Formula & Space group & Method & Remark & ΔE_f [eV atom⁻¹] & lab value \\
\hline
In5GaPAs5 & Cm & PBE+SOC & doubtful: it includes the strain energy of another functional's geometry & -0.2 & - \\
La2NiZnO6 & R-3 & LAK & doubtful: it includes the strain energy of another functional's geometry & -2.7 & - \\
Sr4As2O & I4/mmm & PBE+D3(BJ) & doubtful: it includes the strain energy of another functional's geometry & -1.8 & - \\
AlB3N2Sb2 & Cm & vdW-DF2 & doubtful: it includes the strain energy of another functional's geometry & 0.2 & - \\
Cs4ZnCl6 & Im-3m & DFT (PBEsol) & - & -1.8 & - \\
Sr2TiPbO6 & Amm2 & DFT (PBE) & - & -2.4 & - \\
SnZr2WS8 & P3m1 & optB88-vdW & - & -1.2 & - \\
RuSi2 & I4/mmm & SCAN & doubtful: it includes the strain energy of another functional's geometry & -0.2 & RuSi2 (phase not stated): formation enthalpy = -16 kcal/mol (298 K) \\
Zr2SiGeO8 & Pmmm & DFT (PBE) & doubtful: it includes the strain energy of another functional's geometry & -2.5 & - \\
BaSnO2Cl2 & P4mm & MACE-MPA-0 (machine-learned potential) & - & -1.7 & - \\
Ga2Al3P3As2 & R3m & PBEsol+D3 & doubtful: it includes the strain energy of another functional's geometry & -0.5 & - \\
distrontium cuprate (Sr2CuO3) & Immm & PW91 & doubtful: it includes the strain energy of another functional's geometry & -2.1 & - \\
RuTeSe & Pmn2_1 & MACE-MPA-0 (machine-learned potential) & - & -0.4 & - \\
CoZnSe2 & Cm & DFT (LDA) & doubtful: it includes the strain energy of another functional's geometry & -0.2 & - \\
RbNa2NiO3 & Pmmn & PBE+U & - & -1.4 & - \\
Zr3Sn & Fm-3m & PW91 & - & -0.2 & - \\